Sn substituting for Sb in La2Cd2PSbO2 [P4mm] (1 in 4) was studied in r2SCAN+D3(BJ)-ATM (remark: doubtful), where its total magnetization of the cell equals 0.333 μB and its highest spin magnetic moment among all atomic sites equals 0.060 μB. A Co-for-Fe substitution in Zr5FeSb3 [No. 193] (1/4 substitution) was studied in r²SCAN (remark: doubtful), where its total magnetization of the cell equals 6.42 μB.